We ran r²SCAN+rVV10 on the reaction [C5H7O2]* + Hf(NEtMe)4 → NEtMe* + [C5H7O2]Hf(NEtMe)3* (Hf(NEtMe)4 = tetrakis(ethylmethylamido)hafnium) at a full inhibitor layer of acetylacetone (enol) (bound by Hacac + OH* → C5H7O2* + H2O; 3.3 per nm²) on a-HfO2 with a surface OH coverage of 6.7 per nm² (1.19 nm² cell) (remark: not checked against measurements; a higher saddle may lie on the way; an unconfirmed saddle; one patch of a glass that a learned potential made) and found that its transition-state energy (relative to the separated reactants) is 1.65 eV.
When the reaction O-[C5H13O2Si]* + Ru(EtCp)2 → O-Ru(EtCp)* + [C5H13O2Si]EtCp (Ru(EtCp)2 = bis(ethylcyclopentadienyl)ruthenium) at a full inhibitor layer of trimethoxy(propyl)silane (bound by Si(nPr)(OMe)3 + H* → SiC5H13O2* + CH4O; 2.8 per nm²), less one molecule per cell, on a-SiO2 with a surface OH coverage of 4.1 per nm² (1.45 nm² cell) is calculated with r²SCAN+rVV10 (remark: not checked against measurements; from a constrained structure, not a true saddle; one patch of a glass that a learned potential made; the slab has a lower form), the transition-state energy (relative to the separated reactants) is 4.36 eV and the activation barrier (from the adsorbed state) is 5.20 eV.
We ran rev-vdW-DF2//r²SCAN+rVV10 on the reaction O-H* + MoO2Cl2 → O-MoO2Cl* + HCl at a full inhibitor layer of methanethiol (bound by MeSH + OH* → CH3S* + H2O; 4.5 per nm²), less one molecule per cell, on amorphous Al2O3 with 7.2 OH per nm² (1.11 nm² cell) (remark: not checked against measurements; an unconfirmed saddle; one patch of a glass that a learned potential made; the slab has a lower form) and found that its transition-state energy (relative to the separated reactants) is 0.14 eV and its activation barrier (from the adsorbed state) is 1.34 eV.
When the reaction TiCl4 → TiCl3* + Cl* at a full inhibitor layer of butanethiol (bound by BuSH → C4H9S* + ½ H2; 5.7 per nm²), less one molecule per cell, on bare Ru(0001) (1.57 nm² cell) is calculated with rev-vdW-DF2//r²SCAN+rVV10 (remark: not checked against measurements; the inhibitors move aside, over an unknown barrier; the top may be a constrained point on the way into the layer), the transition-state energy (relative to the separated reactants) is 0.14 eV and the shift of the transition-state energy by the inhibitor (inhibited less uninhibited surface, each at its best site) is 2.91 eV.
When the reaction N-H* + HfCp2Me2 → N-Hf(C5H5)2Me* + CH4 (HfCp2Me2 = bis(cyclopentadienyl)dimethylhafnium) at a full inhibitor layer of acetylacetone (enol) (bound by Hacac + NH2* → C5H7O2* + NH3; 3.4 per nm²), less one molecule per cell, on amorphous Si3N4 film surface with NH2 and NH site densities of 4.3 and 4.3 nm⁻², respectively (1.16 nm² cell) is calculated with r²SCAN+rVV10 (remark: not checked against measurements; its edge-sharing tetrahedra may be unusually reactive; one patch of a glass that a learned potential made; the slab has a lower form), the transition-state energy (relative to the separated reactants) is 1.91 eV, the activation barrier (from the adsorbed state) is 2.72 eV, the shift of the transition-state energy by the inhibitor (inhibited less uninhibited surface, each at its best site) is 1.84 eV, the reaction energy (from the separated reactants to the adsorbed products) is 0.42 eV and the reaction energy (from the separated reactants to the separated products) is -0.48 eV.
When the reaction HfCp(OMe)3 → Hf(C5H5)(OMe)2* + OMe* (HfCp(OMe)3 = (cyclopentadienyl)trimethoxohafnium) at a full inhibitor layer of acetic acid (bound by AcOH → C2H3O2* + ½ H2; 7.4 per nm²), less one molecule per cell, on bare W(110) (1.48 nm² cell) is calculated with r²SCAN+rVV10 (remark: not checked against measurements; from a constrained structure, not a true saddle; the inhibitors move aside, over an unknown barrier), the transition-state energy (relative to the separated reactants) is 3.04 eV, the activation barrier (from the adsorbed state) is 3.47 eV and the shift of the transition-state energy by the inhibitor (inhibited less uninhibited surface, each at its best site) is 6.34 eV.
We ran r²SCAN+rVV10 on the reaction MoO2Cl2 → MoO2Cl* + Cl* at a full inhibitor layer of N,N-dimethylaniline (bound by PhNMe2 → C8H10N* + ½ H2; 2.0 per nm²), less one molecule per cell, on bare Mo(110) (1.54 nm² cell) (remark: not checked against measurements; a lower path may exist; its electronic state is in doubt; the top may be a constrained point on the way into the layer) and found that its transition-state energy (relative to the separated reactants) is -0.88 eV.
We ran r²SCAN+rVV10 on the reaction Mo(MeCp)(CO)2(NO) → O* + C8H7MoNO2* (Mo(MeCp)(CO)2(NO) = dicarbonyl(methylcyclopentadienyl)(nitrosyl)molybdenum) at a full inhibitor layer of acetylacetone (enol) (bound by Hacac → C5H7O2* + ½ H2; 3.4 per nm²), less one molecule per cell, on clean TiN(100) surface (1.78 nm² cell) (remark: not checked against measurements; the top may be a constrained point on the way into the layer) and found that its transition-state energy (relative to the separated reactants) is -0.12 eV and its shift of the transition-state energy by the inhibitor (inhibited less uninhibited surface, each at its best site) is 2.39 eV.
When the reaction Hf(NMe2)4 → C8H23HfN4* + H* (by C-H scission; Hf(NMe2)4 = tetrakis(dimethylamido)hafnium) at a full inhibitor layer of 3-hexyne (bound by hexyne → C6H9* + ½ H2; 2.7 per nm²) on clean Cu(111) surface (1.48 nm² cell) is calculated with optB88-vdW//r²SCAN+rVV10 (remark: not checked against measurements; an unconfirmed saddle; the inhibitors move aside, over an unknown barrier), the transition-state energy (relative to the separated reactants) is 0.67 eV and the activation barrier (from the adsorbed state) is 1.51 eV.